{"compound": "bronze-phase TiO2", "system": "+0.5% uniaxial strain parallel to [100]", "method": "GFN1-xTB (tight binding)", "strain energy per atom [meV/atom]": 0.142, "uniaxial normal stress (compression negative) [GPa]": 0.849}
{"compound": "trigonal GaFe2", "space_group": "P-3m1", "method": "DFT (r2SCAN)", "formation energy per atom [eV per atom]": -0.1}
{"compound": "orthorhombic In2Co2Ir2FeMn", "space_group": "I222", "method": "vdW-DF2", "magnetic moment per atom [μ_B/atom]": 1.1}
{"compound": "triclinic C10H10Br2N2", "space_group": "P-1", "system": "at a pressure of 4 GPa", "method": "rVV10", "lowest optical phonon frequency at Γ (imaginary shown as negative) [cm^-1]": -28.12}
{"compound": "MoRuCo2", "space_group": "I4/mmm", "method": "SevenNet-0 (machine-learned potential)", "remark": "doubtful: it relaxed to a cell whose proportions differ from the given one's by over 8%", "elastic constant C44 [GPa]": 99.25, "ν_VRH": 0.408, "aggregate compressional wave velocity V_P [km/s]": 5.789, "polycrystalline shear wave velocity [km/s]": 2.277, "Θ_D (elastic) [K]": 330.4}
{"compound": "cubic Rh", "space_group": "Fm-3m", "system": "+2% uniaxial deformation along [110], cell otherwise fixed", "experiment": "unstrained Rh (Fm-3m): band gap 0 eV (a metal, no gap)", "method": "hybrid DFT (HSE06)", "calculated electronic band gap [eV]": 0.0}
{"compound": "monoclinic HfPbSiO5", "space_group": "C2/c", "system": "ε_biax = -1.5% in the (100) plane", "method": "DFT (r2SCAN)", "hole eff. mass (directional harmonic avg.) [m_0]": 1.085, "strain energy per atom [meV/atom]": 6.881, "half-trace of the in-plane stress tensor (compression negative) [GPa]": -5.230}
{"compound": "InVO4", "space_group": "I41/a", "method": "hybrid DFT (HSE06)", "calculated electronic band gap [eV]": 3.2}
{"compound": "monoclinic VNb2SiGe5", "space_group": "C2", "method": "DFT (r2SCAN)", "average volume per atom [Å³/atom]": 15}
{"compound": "tetragonal Mo2BaO4", "space_group": "I41/amd", "method": "DFT (r2SCAN)", "magnetic moment per atom [μ_B/atom]": 0.0}
{"compound": "triclinic C8H6F3NO", "space_group": "P-1", "system": "at a pressure of 3 GPa", "method": "PET-OMat-S+D3(BJ) (machine-learned potential)", "lowest optical phonon frequency at Γ (imaginary shown as negative) [cm^-1]": 57.69}
{"compound": "Pb3Hg5S8", "space_group": "P3m1", "method": "hybrid DFT (HSE06)", "calculated E_g^dir [eV]": 0.912}
{"compound": "La2Pd4As3Sb", "space_group": "P-4m2", "method": "WC", "remark": "doubtful: it includes the strain energy of another functional's geometry", "formation energy per atom [eV per atom]": -0.9}
{"compound": "orthorhombic C6H6O7", "space_group": "P212121", "system": "at a pressure of 1.5 GPa", "method": "r2SCAN+D3(BJ)", "remark": "doubtful", "effective mass of electrons [m_0]": 4.94}
{"compound": "tetragonal Cu8Nb", "space_group": "I4/mmm", "system": "using the NbRh8 cell parameters", "method": "DFT (LDA)", "average DOS within approximately ±0.2 eV of the Fermi level [states/eV per atom]": 0.734}
{"compound": "triclinic C8H6N2O2S4", "space_group": "P-1", "method": "optB88-vdW", "calculated E_g^dir [eV]": 1.174}
{"compound": "tetragonal In2Pt5Sc", "space_group": "I4/mmm", "system": "ε_biax = +1.5% in the (001) plane", "method": "TPSS", "average DOS within approximately ±0.2 eV of the Fermi level [states/eV per atom]": 0.270}
{"compound": "Sc3TiSn2N2", "space_group": "P3m1", "method": "r2SCAN+D3(BJ)-ATM", "formation energy per atom [eV per atom]": -1.4}
{"compound": "triclinic Pt4Cr", "space_group": "P-1", "method": "MACE-MPA-0 (machine-learned potential)", "average volume per atom [Å³/atom]": 15}
{"compound": "cubic GaAlNb6", "space_group": "Pm-3", "method": "DFT-PBEsol", "average DOS within approximately ±0.2 eV of the Fermi level [states/eV per atom]": 1.392}
{"compound": "Ca2Co3NiSi4", "space_group": "C222", "system": "on the lattice of Yb2Co3NiSi4", "method": "DFT-PBEsol", "mean NN distance [Å]": 2.375, "mean distance between the calcium site and the 16 closest atoms [Å]": 3.028}
{"compound": "tetragonal Al6MnLa", "space_group": "P4/mmm", "system": "spin-unpolarized", "method": "r2SCAN+rVV10", "remark": "doubtful: it includes the strain energy of another functional's geometry", "energy difference ΔE with respect to the ferromagnetically initialised state [meV per Mn atom]": 948.5}
{"compound": "rhombohedral Al2GaInSb4", "space_group": "R3m", "method": "DFT-PBEsol", "remark": "without LO-TO splitting", "highest optical phonon frequency at Γ [cm^-1]": 319}
{"compound": "orthorhombic VSe", "space_group": "Cmcm", "system": "+3% uniaxial deformation along [010], cell otherwise fixed", "method": "hybrid DFT (HSE06)", "calculated electronic band gap [eV]": 2.3}
{"compound": "C16H12Te2", "space_group": "P21/c", "method": "rVV10", "remark": "doubtful: the cell isn't fully relaxed", "average volume per atom [Å³/atom]": 12}
{"compound": "Al2ClBr5", "space_group": "Pm", "method": "PBEsol+D3(BJ)", "hole eff. mass (directional harmonic avg.) [m_0]": 2.507}
{"compound": "Rh4NiCu5", "space_group": "P3m1", "system": "on the lattice of Co4NiCu5", "method": "DFT-PBEsol", "magnetic moment per atom [μ_B/atom]": 0.1}
{"compound": "triclinic C26H12Se8", "space_group": "P-1", "system": "using the C26H12S8 cell parameters", "method": "optB88-vdW", "effective mass of electrons [m_0]": 3.04}
{"compound": "Mn2AlGaGe2", "space_group": "Imma", "system": "spins ferromagnetic", "method": "DFT-PBEsol", "formation energy per atom [eV per atom]": -0.2}
{"compound": "monoclinic Ga4In3SbAs6", "space_group": "Cm", "system": "ε_biax = -2% in the (001) plane", "method": "PET-OMat-S (machine-learned potential)", "strain energy per atom [meV/atom]": 7.530, "half-trace of the in-plane stress tensor (compression negative) [GPa]": -2.263}
{"compound": "tetragonal CoLiC4O4", "space_group": "I-4m2", "method": "DFT-PBEsol", "average volume per atom [Å³/atom]": 13}
{"compound": "MnRu5Ga4", "space_group": "P4/mmm", "system": "on the lattice of MnCo5Ga4", "method": "DFT-PBEsol", "polycrystalline shear wave velocity [km/s]": 3.782, "Θ_D (elastic) [K]": 560.7}